Calculated properties

Calculations on NdTmS3 in P21/m, no. 11 with r2SCAN yield an average volume of neodymium atoms by Bader partitioning of 18.6 Å^3, an average volume of thulium atoms by Bader partitioning of 14.3 Å^3 and an average volume of sulfur atoms by Bader partitioning of 26.9 Å^3.